Simulation summary

Zn5SeS4 (space group Imm2)
functional: HSE06 hybrid DFT
E_f: -0.95 eV per atom

Cu4PS (space group R-3m)
functional: r2SCAN meta-GGA
E_f: -0.13 eV per atom

Cs3MgBr5 (space group I4/mcm)
functional: r2SCAN meta-GGA
E_f: -1.96 eV per atom

SrH2 (space group P42/mnm)
functional: HSE06 hybrid DFT
E_f: -0.47 eV per atom
expt.: SrH2 (Pnma): formation enthalpy -176 kJ/mol (298 K, calorimetry)

Hg3CdSe (space group P4/nmm)
functional: r2SCAN+rVV10
E_f: -0.15 eV per atom

K4TaSe4F (space group P-43m)
functional: r2SCAN meta-GGA
E_f: -1.62 eV per atom

MgCd2MnTe4 (space group I-42m)
functional: r2SCAN+rVV10
E_f: -0.65 eV per atom

YTc2 (space group P63/mmc)
functional: r2SCAN meta-GGA
E_f: -0.17 eV per atom